- AlB₂N₃ (space group P6₃mc), at 4 GPa: r2SCAN (remark: without LO-TO splitting) maximum zone-center phonon frequency (no LO-TO splitting) 1271 cm-1
- Ga₂CrTe₄ (space group P3̄m1): r2SCAN+rVV10 (remark: without LO-TO splitting) maximum zone-center phonon frequency (no LO-TO splitting) 229 cm-1